Cu2S (Pnma); r²SCAN; 3d-projected electron count per Cu site in the occupied bands: 9.8; DOS-weighted average of E − E_VBM over occupied Cu 3d states: -2.71 eV; 3p-projected electron count per S site in the occupied bands: 4.9; DOS-weighted average of E − E_VBM over occupied S 3p states: -4.82 eV
C18H17Cl2NO5 (P1); HSE06; calculated band gap: 2.4 eV
ZnV4C2As (P-6m2); r²SCAN; DOS at the Fermi level: 0.50 per eV per atom
TiMn2S6 (C2/m); r²SCAN+rVV10; volume: 19 Å^3/atom
Zn2IrMg3Y3 (P-62m); r²SCAN; plasma frequency: 3.61 eV; Fermi velocity v_F (rms): 3.37 ×10⁵ m/s; λ × ρ_0: 13.7 ×10⁻¹⁶ Ω m²; minimum unscreened plasma frequency: 3.06 eV; ħω_p (max): 4.50 eV; ρλ product along the best axis: 8.76 ×10⁻¹⁶ Ω m²
HgTlIBr2 (P21/m); r²SCAN+rVV10; closest Hg–Br contact distance: 2.57 Å; closest Hg–I contact distance: 2.69 Å; closest Tl–Br contact distance: 3.23 Å
V3ScO9 (C2/c); r²SCAN; hole effective mass m_h* at 16° from the (100) normal: 5.0 m_e; hole mass along the b-axis: 14 m_e; hole mass 16° off the c-axis: 26 m_e
Zn4NiMg (Pmma); r²SCAN; DOS at the Fermi level: 0.34 per eV per atom
Sr3AlSbO7 (I4mm); r²SCAN; modulus of rigidity (G): 77.3 GPa; modulus of elasticity in tension: 191 GPa; transverse contraction ratio: 0.24; calculated density: 5.52 g/cm3; incompressibility K: 114 GPa; universal elastic anisotropy (A_U): 0.71
Y7C2NI12 (P-1); r²SCAN+rVV10; electron effective mass for density of states calculations: 2.1 m_e; conduction-band effective DOS at 300 K: 7.7e+19 cm⁻³; energy difference between the first and second conduction bands: 0.12 eV; m_h*: 9.0 m_e; hole DOS effective mass: 5.9 m_e; effective density of states at the valence band edge at 300 K: 3.6e+20 cm⁻³
Sn2Zr8Sb (C2/m); r²SCAN; 4d-projected electron count per Zr site in the occupied bands: 3.1; band center ε_4d − E_F of occupied Zr states: -1.50 eV; 5s-projected electron count per Sn site in the occupied bands: 1.3; band center ε_5s − E_F of occupied Sn states: -8.03 eV; 5p-projected electron count per Sn site in the occupied bands: 3.0; band center ε_5p − E_F of occupied Sn states: -2.80 eV
LaBaS2F (P4/nmm); r²SCAN+rVV10; magnitude of C_Q(La): 65.1 MHz; highest pure quadrupole resonance frequency of lanthanum: 14.0 MHz; electric field gradient (EFG) V_zz at fluorine nuclei: 0.81 ×10²¹ V/m²; quadrupole asymmetry parameter for fluorine: 0.00
Mo2V2O11 (R-3m); r²SCAN+rVV10 shifted to the HSE06 gap; long-wavelength index of refraction: 2.62; high-frequency dielectric constant ε_∞: 6.85; refractive index at 589 nm: 3.25; long-wavelength refractive-index anisotropy: 0.027; optical birefringence at 589 nm: 0.144; E_onset (direct absorption, α = 1/μm): 1.96 eV
Al2AuIr2MnTi2 (P-4m2); r²SCAN; reflectivity at 450 nm: 53 %; reflectivity at 550 nm: 54 %; reflectivity at 633 nm: 49 %; reflectivity at 650 nm: 48 %
TiNpMnO6 (P-31c); r²SCAN+U shifted to the HSE06 gap; E_onset (direct absorption, α = 1/μm): 2.75 eV; calculated excess of the optical onset over the energy gap: 0.11 eV; E_onset (direct absorption, α = 10/μm): 2.92 eV; α at 589 nm (direct transitions only): 0.00 per μm; η_max of an ideal 0.5 μm thick solar cell (direct transitions only): 7.4 %
Zn2Cu3Ba (Cmcm); r²SCAN (remark: metallic, and in good metals electrons carry most of the heat); Pugh's ductility index (B/G): 2.56; speed of longitudinal sound waves: 3.81 km s⁻¹; shear-wave speed c_s: 1.93 km s⁻¹; Debye velocity: 2.17 km s⁻¹; θ_D: 245 K; lower limit of lattice thermal conductivity: 0.62 W/m-K
Mg2AgBi (P4/mmm); r²SCAN; electric field gradient (EFG) V_zz at bismuth nuclei: -39.8 ×10²¹ V/m²; quadrupole asymmetry parameter for bismuth: 0.00; magnitude of C_Q(Bi): 406 MHz; highest pure quadrupole resonance frequency of bismuth: 67.6 MHz
Ga3PdRu2Sc3 (P-62m); r²SCAN; ε_1 at 633 nm: 2.1; imaginary part of the relative permittivity at 633 nm: 15
Ba2ZnScB3O9 (P-1); r²SCAN; electron effective mass: 0.72 m_e
IrYbSr2O6 (P21/c); r²SCAN; magnetization: 0.26 T; DOS spin polarization at E_F: -100 %
RhNi12Co3 (P4/mmm); r²SCAN; plasma frequency: 5.56 eV; Fermi velocity v_F (rms): 3.54 ×10⁵ m/s; λ × ρ_0: 7.57 ×10⁻¹⁶ Ω m²; minimum unscreened plasma frequency: 5.40 eV; ħω_p (max): 5.64 eV; ρλ product along the best axis: 7.37 ×10⁻¹⁶ Ω m²
ZrHf2Mg3N6 (C2/m); HSE06; calculated band gap: 2.1 eV
ZnMgLa2 (P4/mmm); r²SCAN; daylight transmittance of a 10 nm film: 25 %; spectral extent of optical hyperbolicity: 0.00 eV; ⟨ε_2^inter⟩ (800–2500 nm): 37
Zn2Ba2SbAsF2 (P4mm); r²SCAN; modulus of rigidity (G): 25.1 GPa; modulus of elasticity in tension: 64.6 GPa; transverse contraction ratio: 0.29; calculated density: 5.82 g/cm3; incompressibility K: 50.1 GPa; universal elastic anisotropy (A_U): 0.42
CuPS4 (C2/c); r²SCAN+rVV10; electron effective mass for density of states calculations: 4.1 m_e; conduction-band effective DOS at 300 K: 2.1e+20 cm⁻³; energy difference between the first and second conduction bands: 0.00 eV; m_h*: 3.0 m_e; hole DOS effective mass: 4.4 m_e; effective density of states at the valence band edge at 300 K: 2.3e+20 cm⁻³
CdRbAsF6 (P312); HSE06; calculated minimum vertical gap between the valence and conduction bands: 5.67 eV; calculated band-gap energy (incl. SOC): 5.60 eV
KAgS2 (C2/c); r²SCAN+rVV10; effective electron mass at 2° to the ab-plane normal: 0.35 m_e; electron effective mass at 2° from the a axis: 0.82 m_e; b-axis electron effective mass: 1.6 m_e
Au4Pt2La3 (C2/m); r²SCAN; ⟨q_Bader⟩(La): 1.67 e; ⟨q_Bader⟩(Pt): -1.07 e; ⟨q_Bader⟩(Au): -0.72 e
Y4LiS5 (I4/m); r²SCAN; formation enthalpy: -2.2 eV atom⁻¹
zinc tin arsenide (P-4m2); r²SCAN+rVV10; electric field gradient (EFG) V_zz at arsenic nuclei: -17.1 ×10²¹ V/m²; quadrupole asymmetry parameter for arsenic: 0.57; magnitude of C_Q(As): 128 MHz; highest pure quadrupole resonance frequency of arsenic: 67.6 MHz
Zn5Ba (Cmcm); r²SCAN; volume: 20 Å^3/atom
InZn2Sr5 (I4/mcm); r²SCAN; plasma frequency: 2.32 eV; Fermi velocity v_F (rms): 3.74 ×10⁵ m/s; λ × ρ_0: 35.7 ×10⁻¹⁶ Ω m²; minimum unscreened plasma frequency: 1.41 eV; ħω_p (max): 2.66 eV; ρλ product along the best axis: 27.7 ×10⁻¹⁶ Ω m²